Relaxed structures from a DFT study of the reaction SiC4H10* + SiC4H9* + H* → Si2C4H11* + C4H9* at a full inhibitor layer of butylsilane (bound by SiH3(nBu) → SiC4H10* + H2; 6.3 per nm²) on bare Ru(0001)

They can include metastable forms and reference structures, such as a clean host or a free molecule. Learned potentials proposed many of the starting structures, and made any amorphous part.

A slab (C40H100Ru100Si10), relaxed in r2SCAN+rVV10 with the first 50 atoms held:
250
Lattice="13.485 0 0 -6.7425 11.6784 0 0 0 30" pbc="T T F"
Ru 0 1.557 6
Ru 2.697 1.557 6
Ru 5.394 1.557 6
Ru 8.091 1.557 6
Ru 10.788 1.557 6
Ru -1.349 3.893 6
Ru 1.348 3.893 6
Ru 4.045 3.893 6
Ru 6.742 3.893 6
Ru 9.439 3.893 6
Ru -2.697 6.229 6
Ru 0 6.229 6
Ru 2.697 6.229 6
Ru 5.394 6.229 6
Ru 8.091 6.229 6
Ru -4.046 8.564 6
Ru -1.349 8.564 6
Ru 1.348 8.564 6
Ru 4.045 8.564 6
Ru 6.742 8.564 6
Ru -5.394 10.9 6
Ru -2.697 10.9 6
Ru 0 10.9 6
Ru 2.697 10.9 6
Ru 5.394 10.9 6
Ru 1.348 0.779 8.126
Ru 4.045 0.779 8.126
Ru 6.742 0.779 8.126
Ru 9.439 0.779 8.126
Ru 12.136 0.779 8.126
Ru 0 3.114 8.126
Ru 2.697 3.114 8.126
Ru 5.394 3.114 8.126
Ru 8.091 3.114 8.126
Ru 10.788 3.114 8.126
Ru -1.349 5.45 8.126
Ru 1.348 5.45 8.126
Ru 4.045 5.45 8.126
Ru 6.742 5.45 8.126
Ru 9.439 5.45 8.126
Ru -2.697 7.786 8.126
Ru 0 7.786 8.126
Ru 2.697 7.786 8.126
Ru 5.394 7.786 8.126
Ru 8.091 7.786 8.126
Ru -4.046 10.121 8.126
Ru -1.349 10.121 8.126
Ru 1.348 10.121 8.126
Ru 4.045 10.121 8.126
Ru 6.742 10.121 8.126
Ru 10.8 1.542 10.199
Ru -0.017 1.552 10.238
Ru 2.689 1.569 10.244
Ru 5.396 1.578 10.226
Ru 8.097 1.551 10.238
Ru -1.346 3.914 10.226
Ru 1.354 3.887 10.238
Ru 4.058 3.878 10.199
Ru 6.726 3.887 10.238
Ru 9.432 3.905 10.244
Ru -2.684 6.214 10.199
Ru -0.017 6.223 10.238
Ru 2.689 6.241 10.244
Ru 5.397 6.25 10.226
Ru 8.096 6.222 10.238
Ru 4.058 8.549 10.199
Ru -4.053 8.576 10.244
Ru -1.346 8.586 10.226
Ru 1.354 8.558 10.238
Ru 6.726 8.559 10.238
Ru -5.389 10.894 10.238
Ru -2.684 10.885 10.199
Ru -0.017 10.894 10.238
Ru 2.69 10.912 10.244
Ru 5.397 10.921 10.225
Ru 3.997 0.705 12.321
Ru 9.452 0.749 12.326
Ru 1.331 0.751 12.347
Ru 10.74 3.04 12.321
Ru 2.709 3.085 12.324
Ru 8.074 3.087 12.346
Ru 1.332 5.423 12.347
Ru 3.997 5.376 12.322
Ru 9.451 5.421 12.325
Ru -2.745 7.712 12.321
Ru 2.709 7.756 12.325
Ru 8.074 7.759 12.346
Ru 3.998 10.047 12.322
Ru -4.033 10.092 12.325
Ru 1.332 10.094 12.346
Ru 6.744 0.739 12.397
Ru 12.096 0.76 12.357
Ru 0.001 3.075 12.398
Ru 5.353 3.095 12.358
Ru -1.389 5.431 12.358
Ru 6.744 5.411 12.398
Ru 0.001 7.747 12.398
Ru 5.353 7.766 12.358
Ru -1.389 10.102 12.358
Ru 6.744 10.082 12.398
H 3.881 0.39 13.951
H 1.317 0.666 14.045
H 10.622 2.725 13.951
H 8.059 3.002 14.044
H 3.88 5.06 13.951
H 1.316 5.337 14.045
H -2.862 7.396 13.951
H 8.059 7.674 14.045
H 3.88 9.731 13.951
H 1.316 10.009 14.045
Si 8.151 0.071 14.133
Si 5.3 1.528 14.098
Si 1.41 2.407 14.133
Si -1.443 3.864 14.098
Si 8.152 4.742 14.133
Si 5.3 6.199 14.098
Si 1.41 7.078 14.133
Si -1.443 8.536 14.098
Si -5.333 9.414 14.133
Si 5.299 10.872 14.098
C 5.166 1.25 15.963
C 1.664 2.289 16.003
C -1.577 3.586 15.962
C 8.406 4.624 16.003
C 5.166 5.921 15.963
C 1.664 6.96 16.003
C -1.577 8.257 15.962
C -5.079 9.296 16.003
C 5.166 10.593 15.962
C 1.663 11.631 16.003
H 5.463 0.201 16.076
H 2.118 1.297 16.097
H -1.279 2.537 16.075
H 8.86 3.632 16.097
H 5.463 4.872 16.076
H 2.118 5.968 16.096
H -1.28 7.208 16.075
H -4.625 8.304 16.097
H 5.464 9.544 16.075
H 2.117 10.639 16.096
H 4.107 1.278 16.227
H 10.85 3.612 16.227
H 4.108 5.949 16.227
H -2.635 8.284 16.227
H 4.108 10.62 16.227
H 10.234 1.079 16.265
H 3.492 3.416 16.266
H -3.251 5.75 16.266
H 3.491 8.086 16.265
H -3.251 10.422 16.266
H 0.688 2.197 16.484
H 6.981 2.282 16.476
H 7.431 4.533 16.485
H 0.238 4.618 16.476
H 0.688 6.868 16.484
H 6.98 6.953 16.476
H 7.43 9.204 16.485
H 0.238 9.289 16.476
H 0.688 11.54 16.485
H -6.505 11.625 16.476
C 9.277 0.938 16.776
H 8.812 1.924 16.814
C 2.534 3.274 16.777
H 2.07 4.26 16.815
C 9.277 5.609 16.777
H 8.812 6.595 16.815
C 2.534 7.945 16.777
H 2.069 8.931 16.814
C -4.209 10.281 16.777
H -4.674 11.267 16.815
H 12.277 0.797 16.929
C 5.982 2.136 16.891
H 5.535 3.133 16.929
C -0.76 4.472 16.891
H -1.208 5.468 16.929
C 5.982 6.808 16.892
H 5.534 7.804 16.929
C -0.761 9.143 16.891
H -1.208 10.14 16.929
C 5.982 11.479 16.892
H 3.221 1.779 18.136
H 9.963 4.114 18.137
H 3.22 6.449 18.136
H -3.522 8.786 18.137
H 3.221 11.121 18.136
C 9.498 0.43 18.201
H 6.542 0.58 18.246
C 2.755 2.766 18.202
H -0.2 2.916 18.246
C 9.498 5.102 18.202
H 6.542 5.252 18.246
C 2.755 7.437 18.201
H -0.201 7.587 18.245
C -3.988 9.773 18.202
H 6.542 9.923 18.246
C 6.104 1.581 18.307
C -0.638 3.917 18.307
C 6.104 6.252 18.307
C -0.638 8.588 18.307
C 6.105 10.924 18.307
H 11.276 1.6 18.593
H 4.533 3.936 18.594
H -2.209 6.272 18.593
H 4.533 8.607 18.593
H -2.209 10.943 18.593
H 8.527 0.264 18.674
H 5.111 1.441 18.736
H 1.784 2.6 18.675
H -1.631 3.776 18.736
H 8.527 4.936 18.675
H 5.111 6.112 18.737
H 1.784 7.271 18.674
H -1.632 8.447 18.736
H -4.958 9.607 18.675
H 5.111 10.783 18.736
H 1.146 0.38 18.762
H 7.888 2.716 18.762
H 1.146 5.052 18.762
H 7.888 7.388 18.762
H 1.146 9.723 18.762
C 10.341 1.336 19.083
C 3.598 3.672 19.084
C -3.144 6.008 19.083
C 3.598 8.343 19.083
C -3.145 10.679 19.083
C 0.2 0.114 19.233
C 6.943 2.449 19.233
C 0.2 4.785 19.233
C 6.943 7.121 19.233
C 0.2 9.456 19.233
H 9.821 2.265 19.318
H 3.079 4.601 19.319
H -3.664 6.937 19.319
H 3.078 9.273 19.318
H -3.664 11.609 19.319
H -0.314 1.043 19.484
H 6.429 3.379 19.483
H -0.314 5.715 19.483
H 6.429 8.05 19.484
H -0.314 10.386 19.483
H 10.586 0.85 20.03
H 3.844 3.186 20.031
H -2.898 5.522 20.031
H 3.843 7.857 20.031
H -2.899 10.193 20.031
H 7.169 1.936 20.171
H 0.427 4.272 20.17
H 7.17 6.607 20.17
H 0.426 8.943 20.17
H -6.315 11.278 20.171
